First-principles data

crystal & symmetry & system & method & remark & electron affinity χ [eV] \\
\hline
F₄KSm & Pnma & (001) slab, 7.7 Å thin film & HSEsol & - & 2.34 \\
I₄MgV & - & neutral iodine antisite on the vanadium site in a sheet, supercell size: 36 atoms & PBEsol & - & 4.63 \\
As₂In₅Sb₃ & Cm & (010) slab, 9.0 Å thin film & HSE12 & - & 3.64 \\
InAl2NAs2 & P3m1 & (11-20) surface, 7.7 Å film & PBEsol & - & 4.44 \\
Sb4STe5 & - & sheet & HSE06 & - & 4.16 \\
CdSe₂Te₃Zn₄ & R3m & (112̄0) slab, 8.4 Å thin film & LDA & - & 3.94 \\
MgCd2HgTe4 & - & (11-20) film, about 9 Å thick & r²SCAN & - & 3.77 \\
HfS₂Se₂Zr & C2/m & 2D sheet, 3-layer-thick film & HSE06+D3(BJ) & - & 5.05 \\
Cd₂MgO₃ & Cmc2₁ & (100) slab, 5.3 Å thin film & sX-LDA & - & 4.05 \\
MnPt₂Se₆ & - & neutral vacant selenium site (next to 1 Mn and 2 Pt) in a sheet, supercell size: 27 atoms & HSE06 & - & 5.24 \\
LaYCu2O4 & P-3m1 & (11-20) surface, 9.2 Å film & PBEsol & - & 1.62 \\
Cd₃S₂Se & Fdd2 & (010) slab, 12.5 Å thin film & HSE12 & - & 4.07 \\
Mg2GeO4 & Fddd & (001) surface, 13.5 Å film & HISS & - & 2.87 \\
Co2Ge3O8 & C2/m & (110) surface, 14.7 Å film & r²SCAN & - & 4.66 \\
GeP & R3m & sheet, 1 layer & r2SCAN+D3(BJ) & - & 4.30 \\
CFFrO₃Pb & P6̄m2 & (112̄0) slab, 8.1 Å thin film & N12-SX & - & 1.51 \\
Cs₂S₃TeY₂ & P3m1 & (112̄0) slab, 10.3 Å thin film & r²SCAN & - & 1.90 \\
Hg₂SeTe & Pmn2₁ & (010) slab, 9.0 Å thin film & r²SCAN & - & 4.48 \\
Pb₄S₄SnTe & R3m & (112̄0) slab, 6.3 Å thin film & HSE03 & doubtful: the cells may differ in a second way, such as a distortion that only some of them made, so their differences needn't come from the stated change & 3.80 \\
MoReSe₆Ta & - & 2D sheet & LDA & - & 4.37 \\
CsKNa₂Te₂ & P3̄m1 & (101̄0) slab, 18.5 Å thin film & HSE12 & - & 2.41 \\
AsPdY & Pnma & (100) slab, 3.5 Å thin film & HSE06 & - & 2.11 \\
Mg₃Pb₄Se₇ & C2/m & (100) slab, 8.3 Å thin film & HSE06 & - & 4.16 \\
BaI4 & P-1 & (100) surface, 23.0 Å film & r2SCAN+D3(BJ)-ATM & - & 4.45 \\
Ba₂InPPb & - & (010) thin film, thickness: approx. 10 Å, indexing: ordered cell, substitution: Al for outermost In & HSEsol & - & 2.80 \\
Hf₅SSe₉ & Cm & 2D sheet, 1-layer slab & r2SCAN+D3(BJ) & - & 4.93 \\
S₄Se₂Sn₃ & - & 2D sheet & optB86b-vdW & doubtful & 5.23 \\
Ga2TeSe & Pnma & sheet, 2 layers & TASK & - & 3.23 \\
I₅KNa₄ & Immm & (100) slab, 9.2 Å thin film & HSE12 & - & 1.95 \\
F₄In₂Pb & I4/mmm & 2D sheet, 4-layer-thick film & rev-vdW-DF2 & - & 3.63 \\
AlGa₄Sb₅ & I4̄ & (100) slab, 19.4 Å thin film & HISS & - & 3.92 \\
CaClInO₂ & C2/m & (100) slab, 21.6 Å thin film & vdW-DF-cx & - & 4.49 \\